Computed values

Compound, Space group, System, Functional, Remark, Result
SnGe3SeTe3, R3m, -, PBEsol, -, hole mass (harmonic mean over directions) 0.980 m_e
Al3Pt, Pm-3m, -, HSEsol, -, calculated band gap 0.00 eV
HfRhIrSn, F-43m, -, LDA, -, lowest optical phonon at the zone centre (negative if imaginary) 57.21 cm⁻¹
TiMo3, P4/nmm, -, HSE06, -, calculated band gap 0.00 eV
RhIn2, Fm-3m, -, WC, -, mean Fermi velocity 8.327 10⁵ m/s; energy relative to the I4/mcm structure 50.34 meV/atom
In2Al2P3As, P-4m2, -1.5% uniaxial strain parallel to [110], PET-MAD-S 1.6 (machine-learned potential), without LO-TO splitting, top optical phonon 424 cm⁻¹
MgSc2C, R-3m, -, r2SCAN, -, "resistivity times mean free path, ρλ (in the basal plane) 13.27 10⁻¹⁶ Ω m²; resistivity times mean free path, ρλ (along c) 222.4 10⁻¹⁶ Ω m²"
Cd4MgSTe4, R3m, -, PET-MAD-S 1.6+D3(BJ) (machine-learned potential), -, bulk modulus 42 GPa